With r2SCAN+rVV10, we obtain for a surface Zn atom (bonded to 3 O, and to C of the adsorbate; 1.7 Å below the adsorbate-free surface's top heavy atom) beside reacted AlMe3 (split into C2H6Al (on O and Zn) and CH3 (on In)) on bare a-InGaZnO₄ (coverage 0.86 per nm²) (remark: one small patch, and a learned potential made the glass; other products may be lower) a shortest Zn–O bond of 1.94 Å, a longest Zn–O bond length of 2.03 Å and a Zn–C bond length to the adsorbate of 2.21 Å. With r2SCAN+rVV10, we obtain for a surface Zn atom (bonded to 4 O, and to O of the adsorbate; 1.1 Å below the adsorbate-free surface's top heavy atom) beside reacted acetic acid (split into C2H3O2 (on Zn) and H (on O)) on ZnO(0001) (wurtzite, hydroxylated, 5.6 bridging OH/nm²) (coverage 0.92 per nm²) (remark: the slab has an unscreened polarization field; other products may be lower) a shortest Zn–O bond of 1.99 Å, a longest Zn–O bond length of 2.26 Å and a Zn–O bond length to the adsorbate of 2.05 Å.